PBEsol+DMFT predicts that Zr2FeIr2CoAl2 [P-4m2] (ε_[001] = +1.5%, uniaxial) has a largest long-lived d-shell local moment in the paramagnetic state of 0.623 Bohr magnetons, a max. instantaneous d moment of 1.705 Bohr magnetons and a quasiparticle mass enhancement factor m*/m_b of 1.889.
When NiTi (Pm-3m) is measured, the formation enthalpy is -15.9 kcal/mol (CsCl type, 298 K). DFT-r2SCAN predicts that B2 NiTi [Pm-3m] has an E_form of -0.3 eV/atom.
DFT (LDA) gives SrPdAl [P-62m] (on the lattice of SrPdIn) an electronic DOS in a window of about ±0.2 eV centered on the Fermi energy of 0.585 states/eV per atom.
Experimentally, unstrained AgAlSe2 (chalcopyrite, I-42d) has a refractive index of 2.47. DFT-r2SCAN predicts that chalcopyrite silver aluminum selenide [I-42d] (ε_[001] = +0.5%, uniaxial) has a threshold energy for strong absorption (10 per micrometer) of 3.288 eV, a reflectance (589 nm) of 21.79 %, a refractive index at 589 nm of 2.746, an extinction coefficient at 589 nm of 0.108, a refractive index at 193 nm of 2.499 and an extinction coefficient at 193 nm of 1.616.
PBEsol+SOC predicts that MgNi2Te3 [P6322] has an electronic DOS in a window of about ±0.4 eV centered on the Fermi energy of 0.597 states/eV per atom.
DFT (LDA) gives Hf3S5Te [P3m1] (+1.5% shear strain between [11-20] and [0001]) an electronic DOS in a window of about ±0.2 eV centered on the Fermi energy of 0.199 states/eV per atom.
DFT-r2SCAN predicts that CaPbTi2O6 [P4mm] has an E_form of -3.0 eV/atom.
r2SCAN+D3(BJ) predicts that ordered SnS0.5Se1.5 [P3m1] (cell parameters taken from Mo2SSe3) has a mean distance to the closest neighbouring atom of 2.642 Å and a mean distance d_avg of the 6 nearest atoms from the Sn site of 2.659 Å.